First-principles data

dissociative ionization of gaseous RhHCl₂ by electron impact to give rearranged RhHCl⁺, neutral Cl and 2 outgoing electrons by ωB97M-V//ωB97X-D3(BJ) (remark: not checked against measurements; a ground state's spin is unsure) → thermodynamic threshold (T = 0 K) 10.71 eV
dissociative electron attachment to gas-phase CF₃CHO forming HCO⁻ and CF₃, parent molecule: trifluoroacetaldehyde by ωB97M-V//ωB97X-D3(BJ) (remark: not checked against measurements) → thermodynamic threshold (T = 0 K) 3.20 eV
dissociative ionization of gaseous GaH₂Cl into GaH₂ + Cl⁺ + 2 e⁻ by electron impact by CCSD(T)//ωB97X-D3(BJ) (remark: not checked against measurements) → thermodynamic threshold (T = 0 K) 17.46 eV
the gas-phase dissociative ionization e⁻ + GaH2(NMe2) → GaH2 + NMe2⁺ + 2 e⁻ by CCSD(T)//ωB97X-D3(BJ) (remark: not checked against measurements; a ground state's spin is unsure; the ion is taken intact, though it has a lower isomer) → thermodynamic threshold (T = 0 K) 12.51 eV
gas-phase dissociative ionization e⁻ + Mo(NtBu)2(NH2)2 → Mo(NtBu)2(NH2) + NH2⁺ + 2 e⁻ by B2GP-PLYP-D3(BJ)//ωB97X-D3(BJ) (remark: not checked against measurements) → thermodynamic threshold (T = 0 K) 14.85 eV
the gas-phase ion-pair formation e⁻ + IrCp(PMe3) → Ir(PMe3)⁺ + Cp⁻ + e⁻ by ωB97M-V//ωB97X-D3(BJ) (remark: not checked against measurements) → thermodynamic threshold (T = 0 K) 7.97 eV
gas-phase ion-pair formation e⁻ + Ta(NtBu)(NEtMe) → Ta(NEtMe)⁻ + NtBu⁺ (rearranged) + e⁻ by PBE0-D3(BJ)//ωB97X-D3(BJ) (remark: not checked against measurements) → thermodynamic threshold (T = 0 K) 11.48 eV
gas-phase dissociative electron attachment e⁻ + W(O)Me2 → W(O)Me + CH3⁻ by B2GP-PLYP-D3(BJ)//ωB97X-D3(BJ) (remark: not checked against measurements; a ground state's spin is unsure) → thermodynamic threshold (T = 0 K) 3.33 eV
gas-phase dissociative ionization e⁻ + Hhfac → hfac + H⁺ + 2 e⁻, parent molecule: hexafluoroacetylacetone (enol), hfac: the neutral radical of the hexafluoroacetylacetonato ligand by PBE0-D3(BJ)//ωB97X-D3(BJ) → thermodynamic threshold (T = 0 K) 17.78 eV
the gas-phase dissociative ionization e⁻ + Ga(SH) → Ga + SH⁺ + 2 e⁻ by CCSD(T)//ωB97X-D3(BJ) (remark: not checked against measurements) → thermodynamic threshold (T = 0 K) 13.88 eV
dissociative electron attachment to gas-phase CrS₂ yielding CrS⁻ + S by CCSD(T)//ωB97X-D3(BJ) (remark: not checked against measurements; some of this molecule's thresholds have a large triples correction) → thermodynamic threshold (T = 0 K) 1.66 eV
dissociative ionization of gaseous ZrCl₂Br into ZrCl₂ + Br⁺ + 2 e⁻ by electron impact by PBE0-D3(BJ)//ωB97X-D3(BJ) (remark: not checked against measurements) → thermodynamic threshold (T = 0 K) 16.31 eV
Cl-atom loss on electron ionization of gaseous ZnCl(O₂CH) (products: Zn(O₂CH)⁺ + Cl + 2 e⁻) by r2SCAN-D4//ωB97X-D3(BJ) (remark: not checked against measurements) → thermodynamic threshold (T = 0 K) 12.79 eV
gas-phase negative ion formation via e⁻ + ZrOCl → ZrO + Cl⁻ by ωB97M-V//ωB97X-D3(BJ) (remark: not checked against measurements; a ground state's spin is unsure; spin-contaminated) → thermodynamic threshold (T = 0 K) 1.23 eV
the gas-phase dissociative ionization e⁻ + GaCl(NEt2) → GaCl + NEt2⁺ (rearranged) + 2 e⁻ by PBE0-D3(BJ)//ωB97X-D3(BJ) (remark: not checked against measurements) → thermodynamic threshold (T = 0 K) 5.97 eV
the gas-phase dissociative ionization e⁻ + HfCl2(NH3) → HfCl2 + NH3⁺ + 2 e⁻ by r2SCAN-D4//ωB97X-D3(BJ) (remark: not checked against measurements) → thermodynamic threshold (T = 0 K) 10.87 eV